Computed values

Q: What does B2GP-PLYP-D3(BJ)//ωB97X-D3(BJ) give for the gas-phase dissociation ZnEt2(PMe3) → ZnEt2 + PMe3 (remark: not checked against measurements)?
A: The bond dissociation energy at 0 K is 0.38 eV.

Task: estimate the r²SCAN-D4/SMD//B3LYP-D4 result for the OH⁻-induced splitting of the Si–N bond of the water-solvated silicon nitride cluster Si(NHSiH₃)₂F-NHSiH₃ (3 additional explicit water molecules, 1 M etchant, associative mechanism) (remark: this method missed its lab check; in ωB97M-V/SMD it lies below a neighboring minimum, so is no barrier from that side).
Answer: Gibbs energy of the second transition state relative to the separated reactants (H transfer, 25 °C) 7.2 kJ/mol

Task: estimate the RPBE//rev-vdW-DF2 result for RhCl(CO)2 adsorbed on Al/Rh-terminated RhAl(110) (remark: the same calculation in rev-vdW-DF2 missed its lab check; some starts fell apart, so it may be short-lived).
Answer: adsorption energy (negative if bound) -1.86 eV and formation energy (against Rh(s), CH4(g), H2O(g), HCl(g) and H2(g)) 2.77 eV

Q: What does ωB97M-V//PBE0-D3(BJ) give for the gas-phase reaction MnBr(CO)5 → MnBr(CO)4 + CO (remark: this method missed its lab check)?
A: The bond dissociation enthalpy at 298 K is 112.3 kJ/mol, the Gibbs energy of reaction at 298 K and 1 bar is 63 kJ/mol, the Gibbs energy of reaction at 500 K and 1 bar is 28 kJ/mol and the Gibbs energy of reaction at 700 K and 1 bar is -6 kJ/mol.

Task: estimate the PBEsol result for titanium interstitial migration in wurtzite GaN (P6₃mc) (path: the lowest for long-range travel within one plane, charge +3) (remark: the supercell may bias an open shell's anisotropy; not checked against measurements).
Answer: slope of the migration barrier with tensile biaxial strain in the (001) plane -34 meV/%, slope of the migration barrier with tensile strain under uniaxial stress along [100] (minimum over orientations) -93 meV/% and slope of the migration barrier with tensile strain under uniaxial stress along [100] (maximum over orientations) 54 meV/%

Task: estimate the PBEsol result for Sc+Nb co-substituted HfO₂ with the tetragonal P42/nmc structure (cation-site fractions: 12.5% Sc, 12.5% Nb) (zero stress, one Hf₂₄Sc₄Nb₄O₆₄ special quasirandom structure (SQS)) (remark: not checked against measurements; the tetragonal cell is distorted, and is tetragonal only on average).
Answer: mean optical permittivity 5.34

Task: estimate the harmonic transition-state theory on RPBE//rev-vdW-DF2 result for CCHCC* dissociation into CHC* and C2* on W(110).
Answer: log10 of the forward rate constant in s⁻¹ (200 °C) 9.7, log10 of the forward rate constant in s⁻¹ (300 °C) 10.2, log10 of the forward rate constant in s⁻¹ (400 °C) 10.6 and log10 of the backward rate constant in s⁻¹ (300 °C, per site at unit coverages) -1.4

Q: What does r²SCAN+rVV10 give for AlCl₃ on AlN(0001) with F:top-Al = 3:4 (undissociated, 1.00 molecules/nm²) (remark: not checked against measurements; partly dissociated, with a bond stretched by over 18%; the slab has an unscreened polarization field; at best metastable, as a reacted form is lower in r2SCAN+rVV10; a bond of the surface opens)?
A: The adsorption energy (against half a free Al2Cl6 molecule) is -3.07 eV.

Q: What does HSE06//r²SCAN+rVV10 give for the removal of one surface atom as ZnCl2(g) on initially bare wurtzite ZnO(101̄0) after O → 2 Cl substitution of 1.5 O per nm² (1.34 nm² slab cell) (remark: not checked against measurements; an upper bound)?
A: The removal energy (at the easiest site found, with any ligands taken from the surface) is 3.11 eV.

Q: What does HSE06 on r²SCAN+rVV10 geometries give for a free-standing (1̄01) slab of monoclinic (P21/c) Hf₀.₅Zr₀.₅O₂ with 6 cation layers (clean surfaces, Hf and Zr occupying alternate lattice planes) (remark: not checked against measurements; the k-mesh can miss a band edge)?
A: The electron affinity (from the bulk band edge, mean of both faces) is 2.11 eV.

Q: What does PBEsol give for the band of the symmetric C-H stretch of CH3 bonded to Si (2 modes per cell) at the reacting site before the step O-H* + O-SiMe2(NMe2)* → (O)2SiMe2* + HNMe2 (earlier: SiMe2(NMe2)2 binds at O-H and loses NMe2 as HNMe2) on amorphous SiO2 with 4.1 OH per nm² (1.5 nm² cell) (remark: one small patch, and a learned potential made the glass)?
A: The mean length of the stretching bonds is 1.104 Å.

Q: What does r²SCAN+rVV10 give for GaN (wurtzite), Ca content 8.33% and Hf content 8.33% of cation sites (zero stress, one Ga₄₀Ca₄Hf₄N₄₈ special quasirandom structure (SQS)) (remark: not checked against measurements)?
A: The electromechanical coupling kt² is 3.8 %.

Q: What does r²SCAN+rVV10 give for antipolar orthorhombic (Pbca) Hf0.5Zr0.5O2 with Ca on 3.12% of the cation sites, compensating vacancies on 1.56% of the O sites and uncompensated vacancies on 1.56% of the O sites (stress-free, one quasi-random Zr16Hf15CaO62 cell)?
A: The volume per cation site is 33.48 Å³.

Q: What does ωB97M-V//ωB97X-D3(BJ) give for the gas-phase dissociative electron attachment e⁻ + YCl3(OMe2) → YCl2(OMe2) + Cl⁻ (remark: not checked against measurements)?
A: The thermochemical threshold energy at 0 K is 2.10 eV.

Task: estimate the DD-r²SCAN result for tungsten at an interstitial site (Wᵢ) in 4H-SiC (total spin moment of 0 μB in the +2 charge state and 1 μB in the +1 charge state) (remark: such values missed their lab check).
Answer: emission width at 0 K (electron capture at charge +2) 0.30 eV and emission width at 0 K (hole capture at charge +1) 0.30 eV

Q: What does transition-state theory on ωB97M-V//PBE0-D3(BJ) give for the gas-phase reaction SiH3(NSi2H6) + HF → SiH3F + disilazane (NSi2H6: disilylamido) (remark: not checked against measurements; the barrier from the reactants' complex may be much higher)?
A: The log10 of the rate per molecule in s⁻¹ under 100 Pa of the co-reactant (200 °C) is -3.6, the log10 of the rate per molecule in s⁻¹ under 100 Pa of the co-reactant (300 °C) is -2.5 and the log10 of the rate per molecule in s⁻¹ under 100 Pa of the co-reactant (400 °C) is -1.6.

Q: What does r2SCAN give for Ca substituting for Ir at the (111) coherent twin boundary in Ir (Fm3̄m)?
A: The Bader charge of Ca (on the site nearest the fault plane) is 1.20 e, the distance from Ca to its nearest atom (on the site nearest the fault plane) is 2.774 Å, the Bader charge of Ca (far from the fault) is 1.20 e, the distance from Ca to its nearest atom (far from the fault) is 2.762 Å and the relaxation volume (far from the fault) is 5.8 Å³.

Task: estimate the rev-vdW-DF2 result for the band of the rock of CH2 bonded to C and S (mixed with the rock of CH3 bonded to C; one mode per cell) at the reacting site after the step EtSH → SEt* + H* (EtSH dissociates at a bond to H) on adsorbate-free Mo(110) (1.1 nm² per periodic cell) (remark: such values missed their lab check in r2SCAN+rVV10; the product may have lower forms).
Answer: harmonic wavenumber 741 cm-1

Task: estimate the RPBE result for C (Fd-3m) (under a constant hydrostatic pressure of 8 GPa, in tension along [111], other stresses relaxed, stress and strain counted from the hydrostatic state) (remark: not checked against measurements).
Answer: ideal tensile strength (first peak of the true stress) 87.0 GPa and engineering tensile strain at the peak stress 13.1 %

Task: estimate the r²SCAN+rVV10 result for wz-GaN with a cation-site La concentration of 4.17% (cell and ions relaxed to zero stress, one Ga₄₆La₂N₄₈ SQS cell, single ferroelectric domain).
Answer: clamped-ion piezoelectric constant e33 -0.90 C/m², internal-strain part of the piezoelectric constant e33 1.75 C/m² and clamped-ion elastic constant C33 438 GPa

Q: What does transition-state theory on optB88-vdW//r²SCAN+rVV10 (no better than guessing on published processes) give for the initial uptake of HfI4 with no inhibitor on (100) face of Cu₂O with 5.6 bridging OH groups per square nanometer, as a model of natively oxidized copper, against amorphous SiO₂ with 4.1 OH groups per square nanometer (precursor pressure at the surface 10 Pa) (remark: r2SCAN+rVV10 missed its lab check on sticking probabilities; first steps on ideal surfaces, not a film's selectivity; one patch of a glass that a learned potential made; the reference surface relaxed to a lower form; the slab has a lower form; this approach missed its lab check on selectivity; uptake on oxidised Cu may be too high)?
A: The log10 of the uptake rate on oxidised Cu over that on SiO2 (150 °C) is 0.0, the log10 of the uptake rate on oxidised Cu over that on SiO2 (250 °C) is 0.0 and the log10 of the uptake rate on oxidised Cu over that on SiO2 (350 °C) is 0.0.

Task: estimate the LAK result for Mo₂CoB₂ (Immm) (r²SCAN geometry, a < b < c setting).
Answer: ballistic conductance per area (across the (111) plane) 0.747 ×10¹⁵ S/m²

Q: What does HSE06 give for an indium–oxygen defect pair (In_Si–Oᵢ) in c-Si (charge 0, spin 1/2, about Cs symmetry, nucleus: Si with 4 Si at 2.35 to 2.36 Å, 5.82 Å from the atom with the most spin)?
A: The net spin on the atom (in its Voronoi cell) is 0.045 electrons, the net s spin on the atom (in its PAW sphere) is 0.002 electrons, the net p spin on the atom (in its PAW sphere) is 0.014 electrons and the net d spin on the atom (in its PAW sphere) is 0.003 electrons.

Task: estimate the r²SCAN+rVV10 on rescaled PBEsol geometries result for the (553) surface of CoSi2 (fluorite structure, unreconstructed, terrace ending in a whole Si-Co-Si layer, vicinal to (111), third lowest-energy edge termination in PBEsol at midway chemical potentials, whose least coordinated atom is Co with 4 neighbours, with 1 fewer Si atom per period than the crystal and its terraces would have) (remark: not checked against measurements; run without spin, though a magnetic state lies lower).
Answer: surface energy (chemical potentials midway between the pure elements' limits) 2.37 J/m²